DFT results

We ran r²SCAN with HSE06 band edges on antisite barium on the calcium sublattice ($\mathrm{Ba_{Ca}}$) in monoclinic Ca$_2$Ba$_3$Si$_2$N$_6$ (space group C2/c) (at the defect's most favorable μ limit) and found that its formation energy with Fermi level in mid gap is 0.33 eV.
When GdCuO2 (space group R-3m) is calculated with r²SCAN with spin–orbit coupling, the magnetic anisotropy constant is 0.37 MJ/m³ and the magnetic anisotropy energy is 0.15 meV per magnetic atom.
We ran r²SCAN on BaSi2O5 (space group C2/c) (at 300 K) and found that its four phonon percent of heat carrying phonons scattering is 6 and its tunnelling percent of conductivity is 35.
When a hydrogen interstitial defect ($\mathrm{H_{i}}$) in anti-Ruddlesden-Popper Ca$_4$Sb$_2$O is calculated with DD-RSH-CAM, the transition level above valence band (+1/-1) is 0.72 eV and the transition level below conduction band (+1/-1) is 1.01 eV.
When tetragonal AuCoLa$_2$N (space group P4/mmm) is calculated with r²SCAN, the fastest magnon speed is 61 km/s.
We ran HSE06 on a random alloy of CuAl0.5B0.5Se2 (space group I-42d) and found that its calculated gap bowing is 0.95 eV.
When tetragonal Pt$_2$NiV (space group I4/mmm) is calculated with r²SCAN with spin–orbit coupling, the orbital moments (spins along [1 −1 0], V) is 0.030 μB and the orbital moments (spins along [1 −1 0], Ni) is 0.001 μB.
We ran r²SCAN on a neutral barium vacancy defect ($\mathrm{Vac_{Ba}}$) in tetragonal Ag$_2$CaBa$_2$ (space group P4/mbm) (barium chemical potential at its upper limit) (remark: ends as Ca on Ba's site beside a vacancy of Ca) and found that its formation energy is 0.77 eV.
When tetragonal Al$_5$AuRh$_4$ (space group P4/mmm) is calculated with r²SCAN, the field gradient Vzz (Au) is 7.21 ×10²¹ V/m², the field gradient's asymmetry (Au) is 0.00, the quadrupole coupling size (Au) is 95.3 MHz and the highest NQR line (Au) is 47.7 MHz.
When hole carriers in triclinic Ge$_7$Si$_{25}$ (space group P1) is calculated with r²SCAN with spin–orbit coupling (remark: The undoped crystal's own electrons and holes change the coefficient by 10 μV/K or more up to 10¹⁹ per cm³ at 900 K, and the second set's often at heavier doping and lower temperature too. Those values hang on the gap, and on giving electrons and holes the same relaxation time. r2SCAN usually makes a gap too narrow. HSE06 gives these bands a gap of 1.04 eV), the highest power factor over relaxation time (with a coefficient of at least 100 microvolt per K, 300 K) is 13 ×10¹⁰ W/(m K² s).
When interstitial In in LiInSe2 (space group Pna21) is calculated with r²SCAN+rVV10 with HSE06 band edges, the transition level above valence band (+3/+1) is 1.43 eV and the transition level below conduction band (+3/+1) is 1.23 eV.
When rhombohedral tantalum(IV) sulfide (space group R$\bar{3}$m) is calculated with r²SCAN+rVV10, the daylight through a 10 nm film is 52 %.
We ran r²SCAN with spin–orbit coupling on hole carriers in monoclinic SnZnO$_2$ (space group C2/m) and found that its highest power factor over relaxation time (300 K) is 15 ×10¹⁰ W/(m K² s) and its highest power factor over relaxation time (600 K) is 24 ×10¹⁰ W/(m K² s).
We ran r²SCAN with spin–orbit coupling on monoclinic tricalcium diphosphide (space group C2/m) and found that its undoped Seebeck coefficient (900 K) is -431 μV/K.
We ran r²SCAN on orthorhombic PtRhNiTi (space group Pmmm) and found that its field gradient Vzz (Pt) is 11.9 ×10²¹ V/m² and its field gradient's asymmetry (Pt) is 0.57.
When cubic PdNi$_4$Ta (space group F$\bar{4}$3m) is calculated with r²SCAN, the Curie temperature is 46 K, the mean field temperature is 77 K and the Curie Weiss temperature is 77 K.